Computed values

AgAlPCl (R3m)
functional: r2SCAN+D3(BJ)
remark: doubtful
directional harmonic mean hole mass ⟨1/mh*⟩⁻¹: 0.476 m_0

cubic SnTiO3 (Pm-3m)
functional: RPBE
directional harmonic mean hole mass ⟨1/mh*⟩⁻¹: 0.349 m_0

MgGeNP (P3m1), +2% uniaxial strain along [11-20]
functional: LAK
directional harmonic mean hole mass ⟨1/mh*⟩⁻¹: 0.392 m_0

1T-HfS₂ (P3̄m1), -1% uniaxial strain along [1-100]
functional: PBE+D3(BJ)
directional harmonic mean hole mass ⟨1/mh*⟩⁻¹: 0.665 m_0
ΔE vs. the undeformed cell: 1.008 meV atom⁻¹
uniaxial tensile stress (negative in compression): -1.413 GPa